{"formula": "Au3In2Sn", "sg": "R32", "xc": "PET-OMat-S (machine-learned potential)", "cell volume per atom [Å3/atom]": 23.2}